- Lu2UO6 (21-1) surface (P2/c, monoclinic): r2SCAN γ_surf 0.9 J m-2
- Bi6O8S (10-14) surface (R-3, rhombohedral): r2SCAN γ_surf 0.3 J m-2
- LaLuO3 (001) surface (Pnma, orthorhombic): r2SCAN γ_surf 1.3 J m-2
- Ag2HgSiS4 (001) surface (I-42m, tetragonal): r²SCAN+rVV10 (remark: may be polar) γ_surf 1.2 J m-2
- In4SeS5 (100) surface (Pmmn, orthorhombic): r²SCAN+rVV10 γ_surf 0.5 J m-2
- HgCd2S3 (101) surface (Cc, monoclinic): r2SCAN γ_surf 0.4 J m-2
- LaGeH (021) surface (Cmcm, orthorhombic): r2SCAN γ_surf 0.9 J m-2
- Tm4NiHg (110) surface (F-43m, cubic), NSP calculation: r2SCAN γ_surf 1.3 J m-2
- Hf3Al3C (Fd-3m), (211) surface: r2SCAN γ_surf 1.9 J m-2
- BaGaAlO4 (110) surface (C2, monoclinic): r2SCAN γ_surf 1.2 J m-2
- Sr2Bi2O2Se3 (20-1) surface (C2/m, monoclinic): r²SCAN+rVV10 γ_surf 0.4 J m-2
- Fe6AlGe (100) surface (P4/mmm, tetragonal): r2SCAN γ_surf 2.1 J m-2
- GeH3Cl (021) surface (Cmc2_1, orthorhombic): r²SCAN+rVV10 γ_surf 0.1 J m-2
- Ti4Fe (210) surface (I4/m, tetragonal): r2SCAN γ_surf 2.0 J m-2
- Ta6Nb5Rh (011) surface (Immm, orthorhombic): PBEsol γ_surf 2.9 J m-2
- TmRuPO (001) surface (P4/nmm, tetragonal): r2SCAN γ_surf 1.3 J m-2